HSE06 gives Nd3 O14 Pb1 Sn3 Ta1 in No. 152 (remark: 4f levels left out) a calculated bandgap of 3.7 eV.